We ran PBE0-D3(BJ) on gaseous Mn(iPrCp)2 (remark: a ground state's spin is unsure) and found that its energy of the sextet relative to the doublet is -19.8 kJ/mol.